Simulation summary

Calculations on HgZn2SSe2 in Cm, #8 with r²SCAN yield a hole conductivity effective mass (directional harmonic mean) of 0.247 m_e.
With vdW-DF, we obtain for MgAgScTe3 in Cm, #8 (remark: doubtful) a hole conductivity effective mass (directional harmonic mean) of 1.160 m_e.
With r²SCAN, we obtain for NaBiSn2O6 in Imm2, #44 a hole conductivity effective mass (directional harmonic mean) of 2.196 m_e.
With mBJ, we obtain for Zn4SSe2Te in P3m1 a hole conductivity effective mass (directional harmonic mean) of 0.401 m_e.